Computed values

[r2SCAN meta-GGA] W at the Σ17(410)[001] STGB in fcc Cu, Γ = 1/0.79 atoms/nm² (remark: this method missed its lab check): segregation energy from a substitutional site in bulk Cu (negative if bound) (most stable site) = -0.70 eV